Computed values

At the DFT-LDA level, TiSeHI (R3m) shows an orientationally averaged effective hole mass (harmonic average) of 2.325 m₀, a Voigt–Reuss–Hill shear modulus of 29.58 GPa, a VRH-averaged elastic modulus E of 73.90 GPa, an elastic modulus C11 of 165.4 GPa and an elastic modulus C12 of 45.52 GPa.

According to GGA-PBEsol, BeCd3Te3S (Cm) has an orientationally averaged effective hole mass (harmonic average) of 0.221 m₀, a Voigt–Reuss–Hill shear modulus of 19.36 GPa, a VRH-averaged elastic modulus E of 51.40 GPa, a Voigt-Reuss-Hill Poisson ratio ν_VRH of 0.328 and a polycrystalline P-wave velocity of 3.663 km s⁻¹.

At the r²SCAN level, ZrLi4S4 (I-42m) shows an orientationally averaged effective hole mass (harmonic average) of 1.642 m₀.

According to r²SCAN, ordered Cd0.25Hg0.25Zn0.5Se (Cm) has an orientationally averaged effective hole mass (harmonic average) of 0.228 m₀ and a highest Γ-point phonon frequency of the simulation cell of 207.5 cm⁻¹.

At the GGA-PBEsol level, ordered AlAs0.6Sb0.4 (I-4m2) shows an orientationally averaged effective hole mass (harmonic average) of 0.215 m₀, a Voigt–Reuss–Hill shear modulus of 34.20 GPa, a VRH-averaged elastic modulus E of 87.02 GPa, an elastic modulus C11 of 116.8 GPa and an elastic modulus C12 of 27.29 GPa.

According to vdW-DF3-opt1, RbCsTeF6 (P3) (remark: doubtful: it relaxed to a cell whose proportions differ from the given one's by over 8%) has an orientationally averaged effective hole mass (harmonic average) of 3.300 m₀.

At the r²SCAN level, RhRbS2 (R-3m) shows an orientationally averaged effective hole mass (harmonic average) of 1.159 m₀.

At the GGA-PBEsol level, ZrMg6O8 (Fm-3m) (remark: doubtful) shows an orientationally averaged effective hole mass (harmonic average) of 1.992 m₀.